Computed values

Crystal & System & Theory & Remark & E$_{B}$(Si 2p3/2) (adsorbate-free surface E$_{vac}$ = 0, calibrated to one experimental line) [eV] & Si 2p3/2 CLS relative to the substrate component [eV] \\
\hline
Si(100)-(2×1), with one H on each dimer atom & surface Si atom (bonded to H and 2 Si, and to Sn of the adsorbate; 0.1 Å above the adsorbate-free surface's top heavy atom) beside reacted Sn(NMe2)4 (split into C6H18N3Sn (on Si) and C2H6N (on Si)), coverage 0.85 per nm² & HSE06 ΔSCF on r2SCAN+rVV10 geometries & its lab check passed, but had no case like this; other products may be lower & 104.24 & 0.33 \\